Computed values

Q: What does DFT (PBEsol) give for ZnSnN<sub>2</sub> (zinc tin nitride) in R-3m (with the lattice vectors of ZnGeN<sub>2</sub>) (remark: doubtful)?
A: The hole eff. mass (directional harmonic avg.) is 0.436 m0.